Calculated properties

1. reaction MoHCp(CO)3* + H* → MoH(CO)3* + CpH* on Mo(110) precovered with 11.4 H per nm², 1.75 nm² cell: RPBE//rev-vdW-DF2 (remark: it may split as it lands; the barrier may be far too high, as the path may not begin at the reactant's lowest pose; the path's real top is probably higher; only an estimate, as no saddle converged) E_a relative to separately adsorbed reactants 3.74 eV
2. elementary step Al(CH3)2Cl2(ads) + Cu(ads) → Al(CH3)Cl2(ads) + Cu(CH3)(ads) on η2-CuAl(001) (Al/Cu termination, axes b < c < a): optB88-vdW//rev-vdW-DF2 (remark: the same calculation in rev-vdW-DF2 missed its lab check; the saddle is only one stage's, and another may be higher; DFT didn't follow the whole path) E_a relative to separately adsorbed reactants 0.84 eV